compound  symmetry  case  theory  remark  result
cubic Y2O3  Ia-3  F on O's site next to Zr on Y's site, charge -2, on the Y site with 6 O at 2.25 to 2.33 Å  r2SCAN  such values missed their lab check; the ground state's spin is unsure  initial-state O 1s core-level binding-energy shift relative to the perfect crystal (single atom 3.7 Å from the defect center, lower value of the 2 inequivalent sites at that distance) -0.53 eV; initial-state ΔE$_{B}$(O 1s) w.r.t. perfect crystal (one atom at r = 3.7 Å from defect center, higher-valued of 2 site types at this r) -0.11 eV; initial-state shift in O 1s core-electron binding energy (ΔCEBE) from its perfect-crystal value, for a single atom 4.0 Å from the defect center -0.23 eV; initial-state shift in O 1s core-electron binding energy (ΔCEBE) from its perfect-crystal value, for a single atom 4.8 Å from the defect center -0.50 eV
monoclinic gallium oxide  -  N$_{\mathrm{O}}$-S$_{\mathrm{O}}$ associate, charge state +1, at the O site coordinated by 3 Ga at 1.84–1.94 Å  r2SCAN  such values missed their lab check  initial-state ΔE$_{B}$(O 1s) w.r.t. perfect crystal (avg. of 2 atoms at r = 2.7 Å from defect center, lower-valued of 2 site types at this r) 0.20 eV; oxygen 1s initial-state chemical shift in binding energy, referenced to the perfect lattice and averaged over the 2 atoms in the higher-valued of 2 distinct sets lying 2.7 Å from the centre of the defect 0.30 eV; O 1s binding-energy shift from the defect-free crystal in the initial-state approximation (average of 2 atoms 3.3 Å from the defect center) 0.26 eV; O 1s binding-energy shift from the defect-free crystal in the initial-state approximation (average of 2 atoms 3.6 Å from the defect center) 0.36 eV; O 1s binding-energy shift from the defect-free crystal in the initial-state approximation (average of 2 atoms 4.0 Å from the defect center) 0.53 eV
monoclinic zirconia  P2$_{1}$/c  La$_{\mathrm{Zr}}$-H$_{\mathrm{i}}$ associate, net charge 0 e  r2SCAN  such values missed their lab check  initial-state shift in O 1s core-electron binding energy (ΔCEBE) from its perfect-crystal value, for a single atom 1.0 Å from the defect center 1.06 eV; initial-state shift in O 1s core-electron binding energy (ΔCEBE) from its perfect-crystal value, for a single atom 2.0 Å from the defect center -0.38 eV; initial-state shift in O 1s core-electron binding energy (ΔCEBE) from its perfect-crystal value, for a single atom 2.4 Å from the defect center -0.19 eV; initial-state shift in O 1s core-electron binding energy (ΔCEBE) from its perfect-crystal value, for a single atom 2.5 Å from the defect center -0.10 eV; initial-state shift in O 1s core-electron binding energy (ΔCEBE) from its perfect-crystal value, for a single atom 2.8 Å from the defect center 0.03 eV; initial-state shift in O 1s core-electron binding energy (ΔCEBE) from its perfect-crystal value, for a single atom 3.1 Å from the defect center 0.12 eV
monoclinic hafnium oxide  -  Zr$_{\mathrm{Hf}}$-Cu$_{\mathrm{i}}$ associate, net charge +1 e  r2SCAN  such values missed their lab check  initial-state shift in O 1s core-electron binding energy (ΔCEBE) from its perfect-crystal value, for a single atom 1.6 Å from the defect center 0.78 eV; initial-state shift in O 1s core-electron binding energy (ΔCEBE) from its perfect-crystal value, for a single atom 1.7 Å from the defect center 0.77 eV; initial-state shift in O 1s core-electron binding energy (ΔCEBE) from its perfect-crystal value, for a single atom 1.9 Å from the defect center 0.34 eV; initial-state shift in O 1s core-electron binding energy (ΔCEBE) from its perfect-crystal value, for a single atom 2.5 Å from the defect center 0.26 eV; initial-state O 1s core-level binding-energy shift relative to the perfect crystal (single atom 2.9 Å from the defect center, lower value of the 2 inequivalent sites at that distance) 0.28 eV; initial-state ΔE$_{B}$(O 1s) w.r.t. perfect crystal (one atom at r = 2.9 Å from defect center, higher-valued of 2 site types at this r) 0.93 eV
A-lanthanum oxide  -  Zr$_{\mathrm{La}}$-H$_{\mathrm{i}}$ associate, charge state 0, at the O site coordinated by 4 La at 2.37–2.45 Å  r2SCAN  such values missed their lab check  initial-state shift in O 1s core-electron binding energy (ΔCEBE) from its perfect-crystal value, for a single atom 1.2 Å from the defect center 0.24 eV; initial-state shift in O 1s core-electron binding energy (ΔCEBE) from its perfect-crystal value, for a single atom 2.0 Å from the defect center -0.30 eV; O 1s binding-energy shift from the defect-free crystal in the initial-state approximation (average of 2 atoms 2.8 Å from the defect center) 0.23 eV; O 1s binding-energy shift from the defect-free crystal in the initial-state approximation (average of 2 atoms 3.1 Å from the defect center) 0.01 eV; initial-state shift in O 1s core-electron binding energy (ΔCEBE) from its perfect-crystal value, for a single atom 3.5 Å from the defect center 0.32 eV; initial-state shift in O 1s core-electron binding energy (ΔCEBE) from its perfect-crystal value, for a single atom 3.6 Å from the defect center 0.33 eV
ordered Hf$_{0.5}$Zr$_{0.5}$O$_{2}$  Pc  La$_{\mathrm{Hf}}$-V$_{\mathrm{O}}$ associate, polar o-phase, (001) planes stacked Hf/Zr/Hf/Zr, q = -1, O site with 2 × d(Hf–O) of 2.04–2.13 Å and 1 × d(Zr–O) of 2.17 Å  r2SCAN  such values missed their lab check  initial-state shift in O 1s core-electron binding energy (ΔCEBE) from its perfect-crystal value, for a single atom 3.7 Å from the defect center -0.08 eV
rhombohedral lanthanum aluminate  R$\bar{3}$c  Ca$_{\mathrm{La}}$-Mg$_{\mathrm{Al}}$ associate, net charge 0 e  r2SCAN  such values missed their lab check  initial-state shift in O 1s core-electron binding energy (ΔCEBE) from its perfect-crystal value, for a single atom 3.1 Å from the defect center -0.16 eV; initial-state O 1s core-level binding-energy shift relative to the perfect crystal (single atom 3.2 Å from the defect center, lower value of the 2 inequivalent sites at that distance) -0.34 eV; initial-state ΔE$_{B}$(O 1s) w.r.t. perfect crystal (one atom at r = 3.2 Å from defect center, higher-valued of 2 site types at this r) -0.05 eV; initial-state shift in O 1s core-electron binding energy (ΔCEBE) from its perfect-crystal value, for a single atom 3.3 Å from the defect center -0.31 eV; initial-state shift in O 1s core-electron binding energy (ΔCEBE) from its perfect-crystal value, for a single atom 4.0 Å from the defect center -0.09 eV; initial-state O 1s core-level binding-energy shift relative to the perfect crystal (single atom 4.1 Å from the defect center, lower value of the 2 inequivalent sites at that distance) -0.05 eV
α-Al2O3  R-3c  N on O's site next to Si on Al's site, charge -2  r2SCAN  such values missed their lab check  initial-state shift in O 1s core-electron binding energy (ΔCEBE) from its perfect-crystal value, for a single atom 3.5 Å from the defect center -1.09 eV; initial-state shift in O 1s core-electron binding energy (ΔCEBE) from its perfect-crystal value, for a single atom 3.6 Å from the defect center -0.89 eV
rutile titanium dioxide  P4$_{2}$/mnm  point defect Cr$_{\mathrm{Ti}}$, net charge +2 e  r2SCAN  such values missed their lab check  initial-state shift in O 1s core-electron binding energy (ΔCEBE) from its perfect-crystal value, for a single atom 3.6 Å from the defect center -0.04 eV; initial-state shift in O 1s core-electron binding energy (ΔCEBE) from its perfect-crystal value, for a single atom 4.7 Å from the defect center 0.17 eV
zircon-type ZrSiO$_{4}$  -  V$_{\mathrm{Zr}}$-H$_{\mathrm{i}}$ associate, net charge -3 e  r2SCAN  such values missed their lab check  initial-state shift in O 1s core-electron binding energy (ΔCEBE) from its perfect-crystal value, for a single atom 1.5 Å from the defect center 0.30 eV; initial-state O 1s core-level binding-energy shift relative to the perfect crystal (single atom 2.2 Å from the defect center, lower value of the 2 inequivalent sites at that distance) -1.93 eV; initial-state ΔE$_{B}$(O 1s) w.r.t. perfect crystal (one atom at r = 2.2 Å from defect center, higher-valued of 2 site types at this r) -1.62 eV; initial-state shift in O 1s core-electron binding energy (ΔCEBE) from its perfect-crystal value, for a single atom 2.4 Å from the defect center -1.71 eV; initial-state O 1s core-level binding-energy shift relative to the perfect crystal (single atom 2.5 Å from the defect center, lower value of the 2 inequivalent sites at that distance) -1.99 eV; initial-state ΔE$_{B}$(O 1s) w.r.t. perfect crystal (one atom at r = 2.5 Å from defect center, higher-valued of 2 site types at this r) -1.58 eV
alpha-quartz silica  P3$_{2}$21  Al$_{\mathrm{Si}}$-Na$_{\mathrm{i}}$ associate, net charge 0 e  r2SCAN  such values missed their lab check  initial-state shift in O 1s core-electron binding energy (ΔCEBE) from its perfect-crystal value, for a single atom 1.4 Å from the defect center -0.86 eV; initial-state shift in O 1s core-electron binding energy (ΔCEBE) from its perfect-crystal value, for a single atom 1.5 Å from the defect center -0.81 eV; initial-state shift in O 1s core-electron binding energy (ΔCEBE) from its perfect-crystal value, for a single atom 2.6 Å from the defect center -1.30 eV; initial-state shift in Si 2p core-electron binding energy (ΔCEBE) from its perfect-crystal value, for a single atom 2.7 Å from the defect center -0.29 eV; initial-state shift in Si 2p core-electron binding energy (ΔCEBE) from its perfect-crystal value, for a single atom 2.8 Å from the defect center -0.28 eV; initial-state shift in O 1s core-electron binding energy (ΔCEBE) from its perfect-crystal value, for a single atom 2.9 Å from the defect center -1.29 eV
alpha-quartz germanium dioxide  P3$_{1}$21  P$_{\mathrm{Ge}}$-V$_{\mathrm{Ge}}$ associate, net charge -3 e  r2SCAN  such values missed their lab check  initial-state shift in O 1s core-electron binding energy (ΔCEBE) from its perfect-crystal value, for a single atom 1.9 Å from the defect center -3.38 eV; initial-state shift in O 1s core-electron binding energy (ΔCEBE) from its perfect-crystal value, for a single atom 2.2 Å from the defect center -2.80 eV; initial-state shift in O 1s core-electron binding energy (ΔCEBE) from its perfect-crystal value, for a single atom 2.9 Å from the defect center -2.58 eV; initial-state shift in O 1s core-electron binding energy (ΔCEBE) from its perfect-crystal value, for a single atom 3.1 Å from the defect center -2.57 eV; initial-state shift in Ge 2p core-electron binding energy (ΔCEBE) from its perfect-crystal value, for a single atom 3.2 Å from the defect center -2.04 eV; initial-state shift in Ge 2p core-electron binding energy (ΔCEBE) from its perfect-crystal value, for a single atom 3.4 Å from the defect center -1.64 eV